[r2SCAN] AlBeLuO4 in Pnma, #62: mass density = 6.46 g/cm³, energy relative to the most stable decomposition products = 31 meV atom⁻¹, crystal binding energy relative to isolated atoms = 6.70 eV/atom
[r2SCAN] CoGaNb4 in Pm, #6: mean energy for a set of vacant lattice sites = 2.31 eV
[PBEsol] C54Nb26TaV26Y in P-3m1, #164: mass density = 7.16 g/cm³, energy relative to the most stable decomposition products = 99 meV atom⁻¹, density of states at the Fermi level = 0.46 per eV per atom
[r2SCAN] Ta5WCrC5 in P4/nmm, (001) surface: E_surf = 1.64 J/m²
[r2SCAN] (10-12) MgO6PbTe surface in P-31c, #163: E_ads(H) on an anion = -2.40 eV
[r²SCAN+rVV10] AsS3 in C2: volume = 27.1 Å3/atom
[r2SCAN] C3Ga2Ti5 in R-3m, #166: bulk modulus K = 163 GPa
[r²SCAN+rVV10] HgZn6BeTe8 in P-42m: bulk modulus K = 52 GPa